First-principles data

crystal; case; functional; mean Bader charge of Ho [e]; mean Bader charge of Hf [e]; mean Bader charge of O [e]
holmium-doped HfO2, antipolar orthorhombic phase (Pbca), 6.25% of cation sites doped, 1.56% of oxygen sites vacant as compensation; cell and ions relaxed to zero stress, single Hf30Ho2O63 SQS cell; r2SCAN+rVV10; 2.21; 2.73; -1.37